Q: What does PBE0-D3(BJ)//ωB97X-D3(BJ) give for the gas-phase dissociation TiCl(OMe)3 → TiCl(OMe)2 + OCH3 (remark: not checked against measurements)?
A: The bond dissociation energy (BDE) at 0 K is 3.83 eV.

Q: What does ωB97M-V//ωB97X-D3(BJ) give for the gas-phase dissociation TaCl5(OH2) → TaCl4(OH2) + Cl (remark: not checked against measurements)?
A: The bond dissociation energy (BDE) at 0 K is 3.55 eV.

Q: What does CCSD(T)//ωB97X-D3(BJ) give for the gas-phase dissociation Te2 → Te + Te (parent molecule: ditellurium) (remark: not checked against measurements)?
A: The bond dissociation energy (BDE) at 0 K is 2.24 eV.

Task: estimate the ωB97M-V//ωB97X-D3(BJ) result for the gas-phase bond fission of H2NO yielding HNO + H (remark: not checked against measurements).
Answer: bond dissociation energy (BDE) at 0 K 2.78 eV

Q: What does PBE0-D3(BJ)//ωB97X-D3(BJ) give for the gas-phase diatomic PH dissociating to P + H (remark: not checked against measurements)?
A: The bond dissociation energy (BDE) at 0 K is 3.06 eV.

Task: estimate the r2SCAN-D4//ωB97X-D3(BJ) result for the gas-phase bond fission of Rh(O)H2 yielding Rh(O)H + H (remark: not checked against measurements).
Answer: bond dissociation energy (BDE) at 0 K 2.58 eV

Task: estimate the B2GP-PLYP-D3(BJ)//ωB97X-D3(BJ) result for the gas-phase dissociation Ir(allyl)2 → Ir(allyl) + allyl (remark: not checked against measurements).
Answer: bond dissociation energy (BDE) at 0 K 3.59 eV

Task: estimate the r2SCAN-D4//ωB97X-D3(BJ) result for the gas-phase dissociation ZnPh2 → ZnPh + Ph (remark: not checked against measurements).
Answer: bond dissociation energy (BDE) at 0 K 3.30 eV

Task: estimate the B2GP-PLYP-D3(BJ)//ωB97X-D3(BJ) result for the gas-phase dissociation Ru(cod)(CO)3 → Ru(CO)3 + cod (cod: 1,5-cyclooctadiene) (remark: not checked against measurements).
Answer: bond dissociation energy (BDE) at 0 K 2.73 eV

Task: estimate the B2GP-PLYP-D3(BJ)//ωB97X-D3(BJ) result for gas-phase Ni(CO)2(PF3) fragmentation yielding Ni(CO)2 and PF3 (remark: not checked against measurements).
Answer: bond dissociation energy (BDE) at 0 K 1.54 eV

Task: estimate the CCSD(T)//ωB97X-D3(BJ) result for the gas-phase bond fission of PtOBr yielding PtO + Br (remark: not checked against measurements; some of this molecule's thresholds have a large triples correction; a ground state's spin is unsure).
Answer: bond dissociation energy (BDE) at 0 K 2.79 eV

Q: What does CCSD(T)//ωB97X-D3(BJ) give for the gas-phase bond fission of SiH2BrI yielding SiH2I + Br (remark: not checked against measurements)?
A: The bond dissociation energy (BDE) at 0 K is 3.82 eV.